a-SiAlOxNy (Si:Al = 62:38, O:N = 82:18) was studied in HSE06 (remark: a learned potential made the glass), where its calculated gap with tail states equals 4.794 eV. amorphous Si80Y15Ti5 oxynitride with 38% N was studied in HSE06 (remark: a learned potential made the glass), where its calculated gap with tail states equals 3.823 eV. a-SiYTiOxNy (Si:Y:Ti = 58:37:5, O:N = 88:12) was studied in HSE06 (remark: a learned potential made the glass), where its calculated gap with tail states equals 4.125 eV. a-SiYTiOxNy (Si:Y:Ti = 64:30:6, O:N = 60:40) was studied in HSE06 (remark: a learned potential made the glass), where its calculated gap with tail states equals 3.736 eV. Within r2SCAN, a-SiTaOxNy (Si:Ta = 72:28, O:N = 92:8) (remark: a learned potential made the glass) is found to have a calculated gap with tail states of 3.414 eV. Within HSE06, a-SiAlYOxNy (Si:Al:Y = 41:36:23, O:N = 61:39) (remark: a learned potential made the glass) is found to have a calculated gap with tail states of 4.313 eV. a-Al0.69Si0.2Y0.11O1.6 was studied in HSE06 (remark: a learned potential made the glass), where its calculated gap with tail states equals 5.445 eV. Within r2SCAN, a-SiAlOxNy (Si:Al = 59:41, O:N = 60:40) (remark: a learned potential made the glass) is found to have a calculated gap with tail states of 3.406 eV.